Simulation summary

1. YAlBN₃ [P3m1]: MS2 calculated min. direct gap 2.198 eV
2. LiPd₄Au₂Cd [Pmmm]: PET-OMat-S (machine-learned potential) (remark: without LO-TO splitting) maximum zone-center phonon frequency (no LO-TO splitting) 352 cm^-1
3. Ge₄S₃Se [Cmmm]: DFT (PBEsol) calculated E_g 0.00 eV
4. LuBiAl₂O₆ [Fm3̄m]: DFT (PBEsol) (remark: without LO-TO splitting) maximum zone-center phonon frequency (no LO-TO splitting) 848 cm^-1
5. Mg₅HgTe₆ [P3m1]: HSE06@PBE calculated min. direct gap 1.696 eV
6. MgCdZn2Te4 [P3m1]: WC volume per atom 31.4 Å^3/atom
7. andalusite (Al₂SiO₅), (001) biaxial strain, ε = -1.5%: DFT (PBE) d_max from O to its first coordination shell 1.845 Å, perpendicular strain ε_⊥ along the (001) normal 0.886 %
8. TiMo₂CrB₄ [Amm2]: r2SCAN meta-GGA total magnetic moment per atom 0.23 μ_B/atom
9. NiBrI [R3m]: vdW-DF-C09 total magnetic moment per atom 0.00 μ_B/atom
10. Zr₄CN₃ [Pm3̄m], (001) biaxial strain, ε = -1.5%: PET-MAD-S 1.6 (machine-learned potential) strain energy 9.685 meV per atom, average in-plane stress (tensile positive) -8.753 GPa
11. CaCuP [P6₃/mmc], -3% uniaxial strain parallel to [0001]: PET-OMAD-S (machine-learned potential) (remark: without LO-TO splitting) maximum zone-center phonon frequency (no LO-TO splitting) 299 cm^-1
12. In₄Al₃GaO₁₂ [R3]: DFT (PBE) volume per atom 10.8 Å^3/atom